Simulation summary

a-InGaZnO4 (low density, 5.24 g/cc), Ga atom (bonded to 4 O; 3.67 Å from the defect) at interstitial H (charge +1; as a hydroxyl; nearest metals Ga at 2.4 Å, Zn at 2.4 Å, In at 3.1 Å, Ga at 3.3 Å and Ga at 3.3 Å) | LAK on r2SCAN geometries (remark: such values missed their lab check; a learned potential made the glass; the sign means little, as η is near 1) | C_Q(⁷¹Ga) -12.1 MHz